DFT results

initially bare Ge(100), with buckled dimers (p(2×2)), after adsorbing 4.7 HBr per nm², 1.28 nm² cell; r2SCAN+rVV10 (remark: a rebuilt layer, which a real surface needn't reach; from a provisional projection); Br-Ge ICOHP (avg.), added Br attached to 1 Ge: -5.79 eV; average covalent bond order ICOBI between Br and Ge for newly added Br bonded to 1 Ge: 0.92